* Sc₃As₂Se (space group Immm): phonons alone in r2SCAN, at 300 K electron MFP at 300 K (r²SCAN, incl. SOC correction if any) 11.6 nm, intrinsic (phonon-limited) resistivity ρ at 300 K 16.96 μΩ cm
* MgSc₄B₄ON₂ (space group P-3m1): phonons alone in r2SCAN, at 300 K electron MFP at 300 K (r²SCAN, incl. SOC correction if any) 11.7 nm, r2SCAN electron-phonon resistivity at 300 K, SOC-corrected where applicable 21.39 μΩ cm
* Mg₃B₅C (space group P-62m): phonons alone in r2SCAN, at 300 K electron MFP at 300 K (r²SCAN, incl. SOC correction if any) 35.6 nm, intrinsic (phonon-limited) resistivity ρ at 300 K 5.48 μΩ cm
* Na4F (space group R-3m): phonons alone in r2SCAN, at 300 K electron MFP at 300 K (r²SCAN, incl. SOC correction if any) 42.4 nm, r2SCAN electron-phonon resistivity at 300 K, SOC-corrected where applicable 4.32 μΩ cm
* Ni₆MgAs₄ (space group P-6m2): phonons alone in r2SCAN, at 300 K electron MFP at 300 K (r²SCAN, incl. SOC correction if any) 4.7 nm, intrinsic (phonon-limited) resistivity ρ at 300 K 34.11 μΩ cm
* Sc₂YO₄ (space group Cmcm): phonons alone in r2SCAN, at 300 K electron MFP at 300 K (r²SCAN, incl. SOC correction if any) 5.7 nm, r2SCAN electron-phonon resistivity at 300 K, SOC-corrected where applicable 56.85 μΩ cm
* Zr₄InN₃ (space group P6₃/mmc): phonons alone in r2SCAN, at 300 K electron MFP at 300 K (r²SCAN, incl. SOC correction if any) 5.5 nm, intrinsic (phonon-limited) resistivity ρ at 300 K 61.71 μΩ cm
* Al₅ZrHfSi (space group Pmma): the Boltzmann equation for a metal (on r2SCAN's electron-phonon coupling, with PBEsol's spin-orbit correction) electron MFP at 300 K (r²SCAN, incl. SOC correction if any) 13.0 nm, intrinsic (phonon-limited) resistivity ρ at 300 K 23.79 μΩ cm, electrical resistivity of a square nanowire 8 nm wide at 300 K (r2SCAN, with any SOC correction) 29.8 μΩ cm, Drude relaxation time at 300 K (r2SCAN, with any spin-orbit correction) 17.3 fs, ρ_max/ρ_min over directions (r2SCAN, SOC-corrected where applicable) 7.26, phonon-limited resistivity at 300 K along the most conductive direction (r2SCAN, with any spin-orbit correction) 14.82 μΩ cm
* Bi₃Sr₇O₂ (space group I4/mmm): the Boltzmann equation for a metal (on r2SCAN's electron-phonon coupling, with PBEsol's spin-orbit correction) electron MFP at 300 K (r²SCAN, incl. SOC correction if any) 6.6 nm, intrinsic (phonon-limited) resistivity ρ at 300 K 107.18 μΩ cm, electrical resistivity of a square nanowire 8 nm wide at 300 K (r2SCAN, with any SOC correction) 133.6 μΩ cm, Drude relaxation time at 300 K (r2SCAN, with any spin-orbit correction) 13.1 fs, ρ_max/ρ_min over directions (r2SCAN, SOC-corrected where applicable) 2.63, phonon-limited resistivity at 300 K along the most conductive direction (r2SCAN, with any spin-orbit correction) 85.02 μΩ cm
* Pt₃RhW₂ (space group Pmn2₁): the Boltzmann equation for a metal (on r2SCAN's electron-phonon coupling, with PBEsol's spin-orbit correction) electron MFP at 300 K (r²SCAN, incl. SOC correction if any) 2.5 nm, r2SCAN electron-phonon resistivity at 300 K, SOC-corrected where applicable 66.66 μΩ cm, resistivity of a square wire of width 8 nm at 300 K 51.9 μΩ cm, Drude relaxation time at 300 K (r2SCAN, with any spin-orbit correction) 6.0 fs, ρ_max/ρ_min over directions (r2SCAN, SOC-corrected where applicable) 2.50, phonon-limited resistivity at 300 K along the most conductive direction (r2SCAN, with any spin-orbit correction) 42.38 μΩ cm
* Zr₂Hf₅N₂ (space group C2/m): the Boltzmann equation for a metal (on r2SCAN's electron-phonon coupling, with PBEsol's spin-orbit correction) electron MFP at 300 K (r²SCAN, incl. SOC correction if any) 1.5 nm, r2SCAN electron-phonon resistivity at 300 K, SOC-corrected where applicable 153.18 μΩ cm, electrical resistivity of a square nanowire 8 nm wide at 300 K (r2SCAN, with any SOC correction) 145.8 μΩ cm, Drude relaxation time at 300 K (r2SCAN, with any spin-orbit correction) 5.7 fs, ρ_max/ρ_min over directions (r2SCAN, SOC-corrected where applicable) 1.55, phonon-limited resistivity at 300 K along the most conductive direction (r2SCAN, with any spin-orbit correction) 126.86 μΩ cm
* Ti₅Si₃C (space group P6₃/mcm): phonons alone in r2SCAN, at 300 K electron MFP at 300 K (r²SCAN, incl. SOC correction if any) 2.9 nm, r2SCAN electron-phonon resistivity at 300 K, SOC-corrected where applicable 60.80 μΩ cm
* BeHf₂B₃ (space group P6/mmm): the Boltzmann equation for a metal (on r2SCAN's electron-phonon coupling, with PBEsol's spin-orbit correction) electron MFP at 300 K (r²SCAN, incl. SOC correction if any) 15.3 nm, intrinsic (phonon-limited) resistivity ρ at 300 K 9.72 μΩ cm, electrical resistivity of a square nanowire 8 nm wide at 300 K (r2SCAN, with any SOC correction) 23.2 μΩ cm, Drude relaxation time at 300 K (r2SCAN, with any spin-orbit correction) 19.3 fs, ρ_max/ρ_min over directions (r2SCAN, SOC-corrected where applicable) 1.36, phonon-limited resistivity at 300 K along the most conductive direction (r2SCAN, with any spin-orbit correction) 8.86 μΩ cm
* GaInHf₄C₂ (space group R3m): the Boltzmann equation for a metal (on r2SCAN's electron-phonon coupling, with PBEsol's spin-orbit correction) electron MFP at 300 K (r²SCAN, incl. SOC correction if any) 2.4 nm, intrinsic (phonon-limited) resistivity ρ at 300 K 104.21 μΩ cm, electrical resistivity of a square nanowire 8 nm wide at 300 K (r2SCAN, with any SOC correction) 88.4 μΩ cm, Drude relaxation time at 300 K (r2SCAN, with any spin-orbit correction) 4.5 fs, ρ_max/ρ_min over directions (r2SCAN, SOC-corrected where applicable) 7.24, phonon-limited resistivity at 300 K along the most conductive direction (r2SCAN, with any spin-orbit correction) 74.27 μΩ cm
* AlGa₂Nb (space group I4/mmm): phonons alone in r2SCAN, at 300 K electron MFP at 300 K (r²SCAN, incl. SOC correction if any) 20.6 nm, intrinsic (phonon-limited) resistivity ρ at 300 K 31.10 μΩ cm
* MnP-type tungsten phosphide: the Boltzmann equation for a metal (on r2SCAN's electron-phonon coupling, with PBEsol's spin-orbit correction) electron MFP at 300 K (r²SCAN, incl. SOC correction if any) 4.4 nm, r2SCAN electron-phonon resistivity at 300 K, SOC-corrected where applicable 43.67 μΩ cm, resistivity of a square wire of width 8 nm at 300 K 46.0 μΩ cm, Drude relaxation time at 300 K (r2SCAN, with any spin-orbit correction) 8.9 fs, ρ_max/ρ_min over directions (r2SCAN, SOC-corrected where applicable) 2.44, phonon-limited resistivity at 300 K along the most conductive direction (r2SCAN, with any spin-orbit correction) 32.59 μΩ cm
* Zr₂InSe₄ (space group P2/m): phonons alone in r2SCAN, at 300 K electron MFP at 300 K (r²SCAN, incl. SOC correction if any) 3.0 nm, r2SCAN electron-phonon resistivity at 300 K, SOC-corrected where applicable 110.30 μΩ cm
* Zn₂Pt₃Ba (space group Cmcm): the Boltzmann equation for a metal (on r2SCAN's electron-phonon coupling, with PBEsol's spin-orbit correction) electron MFP at 300 K (r²SCAN, incl. SOC correction if any) 2.7 nm, r2SCAN electron-phonon resistivity at 300 K, SOC-corrected where applicable 113.38 μΩ cm, electrical resistivity of a square nanowire 8 nm wide at 300 K (r2SCAN, with any SOC correction) 135.0 μΩ cm, Drude relaxation time at 300 K (r2SCAN, with any spin-orbit correction) 6.9 fs, electrical resistivity anisotropy ratio (max/min) 1.04, ρel-ph (T = 300 K, lowest-resistivity direction) 111.05 μΩ cm
* AlTi₂C (space group R-3m): phonons alone in r2SCAN, at 300 K electron MFP at 300 K (r²SCAN, incl. SOC correction if any) 12.9 nm, r2SCAN electron-phonon resistivity at 300 K, SOC-corrected where applicable 14.45 μΩ cm
* Ti₇B₁₀N₂ (space group R-3m): phonons alone in r2SCAN, at 300 K electron MFP at 300 K (r²SCAN, incl. SOC correction if any) 13.8 nm, intrinsic (phonon-limited) resistivity ρ at 300 K 21.17 μΩ cm
* Y₃C₂ (space group P-3m1): phonons alone in r2SCAN, at 300 K electron MFP at 300 K (r²SCAN, incl. SOC correction if any) 9.7 nm, r2SCAN electron-phonon resistivity at 300 K, SOC-corrected where applicable 42.11 μΩ cm
* Sr2N (space group P-3m1): phonons alone in r2SCAN, at 300 K electron MFP at 300 K (r²SCAN, incl. SOC correction if any) 49.6 nm, r2SCAN electron-phonon resistivity at 300 K, SOC-corrected where applicable 7.64 μΩ cm
* Be₁₅Pd₂Li (space group R-3m): phonons alone in r2SCAN, at 300 K electron MFP at 300 K (r²SCAN, incl. SOC correction if any) 13.9 nm, intrinsic (phonon-limited) resistivity ρ at 300 K 17.94 μΩ cm
* MgNa₃As (space group P4/nmm): phonons alone in r2SCAN, at 300 K electron MFP at 300 K (r²SCAN, incl. SOC correction if any) 21.2 nm, intrinsic (phonon-limited) resistivity ρ at 300 K 16.28 μΩ cm